| compound | case | functional | remark | log10 of the net rate per site in s⁻¹ at 150 °C, for this reaction in the absence of competing ones | log10 of the net rate per site in s⁻¹ at 250 °C, for this reaction in the absence of competing ones | log10 of the net rate per site in s⁻¹ at 350 °C, for this reaction in the absence of competing ones |
|---|---|---|---|---|---|---|
| methyl-functionalized amorphous SiO2 (model of SiOCH) with 2.8 Si-CH3/nm² and 1.4 OH/nm² | reaction O-H* + Ru(EtCp)2 → O-Ru(EtCp)* + EtCpH (Ru(EtCp)2 = bis(ethylcyclopentadienyl)ruthenium) at a full inhibitor layer of (dimethylamino)dimethyl(octyl)silane (bound by SiMe2(nOct)(NMe2) + H* → SiC10H23* + C2H7N; 0.7 per nm²), 1.45 nm² cell, gas at 10 Pa | transition-state theory on rev-vdW-DF2//r2SCAN+rVV10 | not checked against measurements; one patch of a glass that a learned potential made; the slab may have a lower form; with estimated vibrations | -25.9 | -20.2 | -16.3 |